Simulation summary

BiSbSe2Te, free-standing 2D crystal, parallel bilayer, Se-on-Se stacking | PBEsol+D3 | VBM depth below vacuum: 5.46 eV
CdI2, free-standing 2D crystal, bilayer, one layer rotated by 180°, I over deeper-lying I | revPBE+D3(BJ)+SOC | VBM depth below vacuum: 5.79 eV
SnS2, sheet, two layers, parallel, S over a deeper S | r2SCAN+D3(BJ) | VBM depth below vacuum: 7.07 eV
S2W, free-standing 2D crystal, bilayer, 0° twist, S atop W | SCAN (remark: doubtful) | VBM depth below vacuum: 5.58 eV
MoSe2, sheet, two layers, turned 180°, Se over Mo | r2SCAN+rVV10 | VBM depth below vacuum: 5.28 eV
GaInS2, free-standing 2D crystal | DFT (LDA) (remark: doubtful) | VBM depth below vacuum: 6.40 eV
SeTeW, free-standing 2D crystal, 180°-twisted bilayer with Te in the hollow position | vdW-DF (remark: doubtful) | VBM depth below vacuum: 5.57 eV
MoSSe, free-standing 2D crystal, 180°-twisted bilayer, S-on-Se stacking | hybrid DFT (HSE06) (remark: doubtful) | VBM depth below vacuum: 5.03 eV
CdCl2, free-standing 2D crystal, two monolayers stacked with a 180° twist, chlorine above chlorine | DFT (LDA) | VBM depth below vacuum: 7.99 eV
MoTe2, sheet, two layers, parallel, Te over a hollow | rev-vdW-DF2 (remark: doubtful) | VBM depth below vacuum: 5.02 eV
SSeW, free-standing 2D crystal, 180°-twisted bilayer, S-on-W stacking | hybrid DFT (HSE06) (remark: doubtful) | VBM depth below vacuum: 4.73 eV
O2Sn, free-standing 2D crystal, two stacked monolayers, same orientation, oxygen above deeper-lying oxygen | DFT (PBEsol) | VBM depth below vacuum: 8.36 eV
SnSiCS, sheet | DFT (LDA) (remark: doubtful) | VBM depth below vacuum: 4.36 eV
Te2W, free-standing 2D crystal | DFT (LDA) | VBM depth below vacuum: 4.96 eV
Bi2Se2Te, free-standing 2D crystal, bilayer, 0° twist, Se atop Te | PBE+D3(BJ) | VBM depth below vacuum: 5.50 eV
BiSbSe3, free-standing 2D crystal, two monolayers stacked with a 180° twist, selenium above selenium | HSE06+D3(BJ) (remark: doubtful) | VBM depth below vacuum: 5.69 eV
ZrS2, sheet | optB88-vdW | VBM depth below vacuum: 6.86 eV
Sb2SeTe2, free-standing 2D crystal, bilayer, parallel stacking, Se above subsurface Te | DFT (LDA) (remark: doubtful) | VBM depth below vacuum: 4.53 eV
GaSe, free-standing 2D crystal, bilayer, 0° twist, Se atop Ga | hybrid DFT (HSE06) | VBM depth below vacuum: 5.93 eV
AsSbSe2Te, free-standing 2D crystal, parallel bilayer, Se-on-Se stacking | PBE+D3(BJ) (remark: doubtful) | VBM depth below vacuum: 5.31 eV
GaInTe2, free-standing 2D crystal | PBE0+D3(BJ)-ATM (remark: doubtful) | VBM depth below vacuum: 6.07 eV
MoSeTe, free-standing 2D crystal, 2L, θ = 0°, Se-over-hollow registry | PBE+D3(BJ) (remark: doubtful) | VBM depth below vacuum: 4.12 eV
MoSTe, free-standing 2D crystal, 180°-twisted bilayer, S-on-Te stacking | PBE+D3(BJ) (remark: doubtful) | VBM depth below vacuum: 3.32 eV
MoS2, free-standing 2D crystal, 2L, θ = 0°, S-over-hollow registry | r2SCAN+rVV10 (remark: doubtful) | VBM depth below vacuum: 5.54 eV